Computed values

| Compound | Symmetry | Case | Functional | Volume [Å³ per atom] |
|---|---|---|---|---|
| DyPtSb | F-43m | - | DFT-r2SCAN | 24 |
| Mg2ZnCdPt2O8 | Imm2 | uniaxially strained by -0.5% along [010] | DFT-PBEsol | 12 |